Compound  Functional  Remark  Thermodynamic energy threshold E_thr at 0 K [eV]
the gas-phase dissociative electron attachment e⁻ + SiMe2(NHtBu) → SiMe2⁻ + NHtBu  ωB97M-V//ωB97X-D3(BJ)  not checked against measurements  2.73